Formula	Theory	Remark	Result
GaAs0.5625Sb0.4375/In0.1875Al0.8125As heterojunction on a (110) InP substrate	HSE06+SOC	-	conduction band offset (In0.1875Al0.8125As relative to GaAs0.5625Sb0.4375) 0.400 eV; valence band offset (GaAs0.5625Sb0.4375 relative to In0.1875Al0.8125As) 0.732 eV; calculated band gap Eg of GaAs0.5625Sb0.4375 0.653 eV; calculated band gap Eg of In0.1875Al0.8125As 1.784 eV
P6/mmm LaZn5(10-10) on Fm-3m TiN(100)	r2SCAN+rVV10	-	work of separation per unit area 1.49 J m⁻²; shortest interatomic distance across the interface 1.99 angstrom; contact potential difference V_CPD 1.32 eV
orthorhombic InOF(101) with a trigonal Ge3N4(10-10) overlayer	r2SCAN+rVV10	-	work of separation per unit area 1.42 J m⁻²; shortest interatomic distance across the interface 1.80 angstrom; interface dipole (ID) 0.31 eV
cubic HfO2(110)/cubic GaSb(110) junction	r2SCAN+rVV10 with HSE06 band edges	-	valence band offset (HfO2 relative to GaSb) -3.57 eV; conduction band offset (HfO2 relative to GaSb) 1.25 eV
tetragonal CaMoO4(001) with a tetragonal BaO2(001) overlayer	r2SCAN+rVV10	-	work of separation per unit area 0.63 J m⁻²; shortest interatomic distance across the interface 2.76 angstrom; interface dipole (ID) -0.54 eV
monoclinic VS4(11-1) with a hexagonal TiB2(10-11) overlayer	r2SCAN+rVV10	-	shortest interatomic distance across the interface 1.83 angstrom; interface dipole (ID) -0.22 eV
cubic Ge(110)/tetragonal InGaP2(112) [zincblende (110)] junction, fit 2	hybrid DFT (HSE06)	not checked against measurements	valence band offset (Ge relative to InGaP2) 0.89 eV; conduction band offset (Ge relative to InGaP2) -0.19 eV
tetragonal CuInS2(110)/cubic GaAs(110) junction	r2SCAN+rVV10 with HSE06 band edges	-	valence band offset (CuInS2 relative to GaAs) -0.54 eV